| Formula | Symmetry | Case | Theory | Remark | Result |
|---|---|---|---|---|---|
| luzonite Ga0.75Al0.25As | - | C_{Ga} center, an ordered alloy | G₀W₀@r²SCAN + r²SCAN relaxation energies | not converged with the cell's size; not checked against measurements | transition level ε(+/0) measured from the VBM 1.26 eV; transition level ε(0/-) measured from the VBM 1.42 eV |
| monoclinic Ga2O3 | - | Be_{Ga}-Ge_{Ga} pair, in its lowest form at each charge | HSE06 hybrid DFT | not checked against measurements | transition level ε(+/0) measured from the VBM 0.86 eV; dε(+1/0)/dP, referenced to the VBM -7 meV/GPa; pressure derivative of the (+1/0) level depth below the conduction-band minimum 53 meV/GPa |
| α-As2Te3 | C2/m | Li_{As} center, on the 4i site with 3 Te neighbours at a mean 2.67 Å | HSE06 hybrid DFT | spin-orbit coupling matters here, and is left out; this method missed its lab check | transition level ε(0/2-) measured from the VBM 0.14 eV; transition level ε(0/2-) measured down from the CBM 0.59 eV |
| wurtzite AlN | P6_3mc | C_{N}-Ca_{Al} pair, in its lowest form at each charge | r2SCAN meta-GGA | its two charges lie on unlike sites or axes; not checked against measurements | transition level ε(0/-) measured from the VBM 0.89 eV; dε(0/-1)/dP, referenced to the VBM 7 meV/GPa; pressure derivative of the (0/-1) level depth below the conduction-band minimum 35 meV/GPa |
| cubic ordered AlSb0.125As0.875 | F-43m | Ag_{i} center, an ordered alloy | HSE06 + a hydrogenic model with r²SCAN's band mass | a lower state may be missing; less sure for a partly filled d or f shell; this method missed its lab check | transition level ε(+/0) measured from the VBM 1.63 eV; transition level ε(+/0) measured down from the CBM 0.03 eV |
| baddeleyite-type HfO2 | - | H_{i}-O_{i} pair, net spin 1 μB at charge -2 and 0 μB at charge -3, in a metastable form at charge -2 | HSE06 hybrid DFT | one charge is never the lowest (negative U); the pair isn't bound at some charges | transition level ε(2-/3-) measured from the VBM 2.83 eV; transition level ε(2-/3-) measured down from the CBM 2.89 eV |
| α-quartz O2Si | P3_221 | S_{O}-H_{i} pair, net spin 1 μB at charge +2 and 0 μB at charge +1, in a metastable form at charge +1 | HSE06 hybrid DFT | the same atoms are lower as another defect; the pair isn't bound at some charges | transition level ε(2+/+) measured from the VBM 0.26 eV; transition level ε(2+/+) measured down from the CBM 7.56 eV |
| beta-N4Si3 | - | C_{N}-V_{N} pair, on the N site with 3 Si neighbours at a mean 1.73 Å and the N site with 3 Si neighbours at a mean 1.74 Å, net spin 1 μB at charge +1 and 0 μB at charge 0, in a metastable form at charge +1 | HISS | one charge is never the lowest (negative U); this method missed its lab check | transition level ε(+/0) measured from the VBM 1.50 eV; transition level ε(+/0) measured down from the CBM 5.12 eV |
| A-La2O3 | - | Hf_{La}-V_{La} pair, in its lowest form at each charge | r2SCAN meta-GGA | not checked against measurements | transition level ε(0/2-) measured from the VBM 0.88 eV; dε(0/-2)/dP, referenced to the VBM 0 meV/GPa; pressure derivative of the (0/-2) level depth below the conduction-band minimum 2 meV/GPa |
| Al2MgO4 spinel | Fd-3m | Ce_{Mg} center | HSE06 hybrid DFT | less sure for a partly filled d or f shell; the host's gap may be too narrow; not checked against measurements | transition level ε(2+/+) measured from the VBM 2.62 eV; transition level ε(2+/+) measured down from the CBM 4.56 eV; transition level ε(+/0) measured from the VBM 6.95 eV; transition level ε(+/0) measured down from the CBM 0.23 eV |
| rutile GeO2 | P4_2/mnm | Pt_{Ge} center, in its lowest form at each charge | HSE06 hybrid DFT | not checked against measurements | transition level ε(+/0) measured from the VBM 0.48 eV; dε(+1/0)/dP, referenced to the VBM 2 meV/GPa; pressure derivative of the (+1/0) level depth below the conduction-band minimum 51 meV/GPa |
| zeta-Nb2O5 | - | La_{Nb} center | DD-RSH-CAM | less sure for a partly filled d or f shell; a charge may not be stable | transition level ε(2+/+) measured from the VBM 1.90 eV; transition level ε(2+/+) measured down from the CBM 2.91 eV; transition level ε(+/0) measured from the VBM 2.09 eV; transition level ε(+/0) measured down from the CBM 2.73 eV |
| cubic ordered Mg0.75Cd0.25Te | P-43m | Cu_{Cd} center, an ordered alloy | HSE06 hybrid DFT | spin-orbit coupling matters here, and is left out; less sure for a partly filled d or f shell; the host's gap may be too narrow; this method missed its lab check | transition level ε(0/-) measured from the VBM 0.69 eV; transition level ε(0/-) measured down from the CBM 2.07 eV |
| cubic MgO | Fm-3m | Ag_{Mg} center, net spin 2 μB at charge +1 and 1 μB at charge 0 | r2SCAN meta-GGA | this method missed its lab check | transition level ε(+/0) measured from the VBM 1.16 eV; transition level ε(+/0) measured down from the CBM 4.54 eV |
| 4H-SiC | P63mc | Al on Si's site next to Mg on Si's site, in its lowest form at each charge | HSE06 hybrid DFT | the spin is unsure; not checked against measurements | transition level ε(0/-) measured from the VBM 0.74 eV; dε(0/-1)/dP, referenced to the VBM 1 meV/GPa; pressure derivative of the (0/-1) level depth below the conduction-band minimum 1 meV/GPa |
| an adatom of Li on free-standing monolayer 1T-HfS2 | - | - | r²SCAN+rVV10 with spin–orbit coupling | a shallow level, mostly set by the cell's size; depends on the cell's size; such values missed their lab check | transition level ε(+/0) measured from the VBM 1.34 eV; transition level ε(+/0) measured down from the CBM 0.22 eV; charge-state transition energy E(+1/0) on the absolute vacuum scale -5.30 eV |